Simulation summary

- MgMnF4 (space group Cmmm), +1% uniaxial strain along [010]: BLYP+U theoretical bandgap 3.98 eV
- In2GaSb2Bi (space group No. 8): DFT-PBE cell parameter a 15.40 angstrom, cell parameter along the b axis 4.636 angstrom, c-axis length 6.575 angstrom, crystallographic density D_x 5.878 g cm⁻³, ⟨d_NN⟩ 2.778 angstrom, conventional unit cell angle β 115.2 degrees